Calculated properties

Q: What does r2SCAN+D3(BJ) give for a neutral N monovacancy (V$_\text{N}$) (site 3 of 4) in N$_{4}$Ti$_{3}$Zr$_{5}$ (space group Pmm2) (36-atom cell, from the pure elements)?
A: The formation energy is 4.68 eV.

Task: estimate the r2SCAN result for a neutral Fr-site vacancy in FrSrF$_{3}$ (space group Pm$\bar{3}$m, No. 221) (35 atoms/cell).
Answer: total magnetic moment per cell 1 Bohr magnetons and maximum local spin moment 0.056 Bohr magnetons

Q: What does BLYP give for the (1 1 0) surface plane of CoTi$_{2}$ (space group I4/mmm) (10.4 Å film) (remark: doubtful: it includes the strain energy of another functional's geometry)?
A: The γ$_{surf}$ is 1.64 J m⁻².

Task: estimate the PBEsol result for the (11$\bar{2}$0) surface plane of LiN$_{3}$ (space group R$\bar{3}$m) (8.1 Å film).
Answer: EA 2.43 eV